## monoclinic K2YUS4 [P2/m]
r2SCAN+rVV10 results
E_form: -1.98 eV atom⁻¹

## tetragonal La2Nb2O5Se2 [I4/mmm]
r2SCAN results
E_form: -2.80 eV atom⁻¹

## cubic Sm3Co4Sn13 [Pm-3n]
r2SCAN results
E_form: -0.28 eV atom⁻¹

## triclinic Ca10AlTi8TaSi10O50 [P-1]
r2SCAN results
E_form: -3.31 eV atom⁻¹

## trigonal Rh7IrPt4 [P-3m1]
r2SCAN results
E_form: -0.01 eV atom⁻¹

## orthorhombic NiRh5Ir6 [Immm]
r2SCAN results
E_form: 0.01 eV atom⁻¹

## rhombohedral NaGeBr3 [R3c]
r2SCAN+rVV10 results
E_form: -1.04 eV atom⁻¹

## PbCo2V2O8 [I41cd]
r2SCAN+U results
E_form: -1.96 eV atom⁻¹

## La7Rh2Ge2 [Imm2]
r2SCAN results
E_form: -0.68 eV atom⁻¹

## tetragonal LaMgPd2Al [P4/nmm]
r2SCAN results
E_form: -0.78 eV atom⁻¹

## monoclinic SrAg3Ga2 [C2/m]
r2SCAN results
E_form: -0.24 eV atom⁻¹

## monoclinic Ba3Ga2Bi4 [C2/c]
r2SCAN+rVV10 results
E_form: -0.73 eV atom⁻¹

## tetragonal Th2Zn [I4/mcm]
r2SCAN results
E_form: -0.17 eV atom⁻¹

## orthorhombic Fe2CoSi [Pmmm]
r2SCAN results
E_form: -0.25 eV atom⁻¹

## rhombohedral CeCr4S8 [R-3m]
r2SCAN results
E_form: -1.24 eV atom⁻¹

## monoclinic PbCd2Ni2O6 [C2/m]
r2SCAN+U results
E_form: -1.18 eV atom⁻¹